formula  symmetry  system  experimental value  functional  remark  specific surface energy [J/m^2]
RhCuAl4  I422  (100) surface, 12.1 Å film  -  r2SCAN  doubtful: it includes the strain energy of another functional's geometry  1.60
ilmenite-type zinc metagermanate(11-20) surface  -  7.5 Å film  -  vdW-DF  doubtful: it includes the strain energy of another functional's geometry  1.10
GaAl2N2As  I-4m2  (100) surface, 8.4 Å film  -  PET-OMat-S (machine-learned potential)  -  0.79
L12 ZrIr3  Pm-3m  (111) surface, 9.2 Å film  -  PBE  -  2.38
PbHfO<sub>3</sub> (lead hafnium oxide)  Pnma  (001) surface plane, 8.7 Å film  -  PBEsol  -  1.22
PdPTe  Cm  (010) surface, 7.3 Å film  -  MACE-MPA-0 (machine-learned potential)  doubtful  0.35
TaC (tantalum monocarbide)  F-43m  (110) surface plane, 3.4 Å film  TaC (phase not stated): mean surface energy = 1.29 J/m² (1373 K)  r²SCAN+SOC  doubtful: it includes the strain energy of another functional's geometry  2.55
Rb2SnF6  P-3m1  (10-10) surface, 21.4 Å film  -  PBE  -  0.16
ordered In<sub>0.25</sub>Al<sub>0.75</sub>As(010) surface  Cm  10.2 Å film  -  MACE-MPA-0 (machine-learned potential)  -  0.58
ordered Zr<sub>0.5</sub>Ti<sub>0.5</sub>Si(010) surface  P2<sub>1</sub>/m  7.4 Å film  -  PET-OMAD-S (machine-learned potential)  -  2.04
Zr<sub>3</sub>WRu<sub>2</sub>Si<sub>3</sub>(010) surface  Amm2  5.9 Å film  -  PET-OMat-S (machine-learned potential)  -  2.26
pyrite-type osmium diselenide(001) surface  -  11.9 Å film  -  PBE  doubtful: it includes the strain energy of another functional's geometry  1.12
MgAgAs-type ScAuSn(110) surface  -  9.1 Å film  -  PBE  doubtful: it includes the strain energy of another functional's geometry  1.24
Ti2SiGe  P-6m2  (010) surface, 3.5 Å film  -  PET-OMat-S (machine-learned potential)  -  1.35
PbLi<sub>2</sub>Sn(110) surface  Fm-3m  9.9 Å film  -  PBE  -  0.45
W<sub>2</sub>MoGeSi<sub>5</sub>(010) surface  Cm  4.6 Å film  -  PBEsol  -  2.31